First-principles data

Calculations on hexagonal Sc4C2BiAs [P-6m2, no. 187] with r2SCAN yield a calculated E_gap of 0.0 eV. Calculations on Gd3Ni6Si2 [Im-3m] with r2SCAN yield a mean Gd Bader volume of 17.6 Å3, a mean Ni Bader volume of 13.5 Å3 and a mean Si Bader volume of 16.6 Å3. Calculations on NiTi4Te8 [C2/m] with r²SCAN+rVV10 yield a partial DOS of Ni 3d states at E_F per eV and Ni atom of 0.67, a partial DOS of Ti 3d states at E_F per eV and Ti atom of 0.79, a partial DOS of Te 5s states at E_F per eV and Te atom of 0.009 and a partial DOS of Te 5p states at E_F per eV and Te atom of 0.17. With r2SCAN, we obtain for SrRuVO6 [P3] a highest spin moment in any atom-centred sphere of 1.44 μB.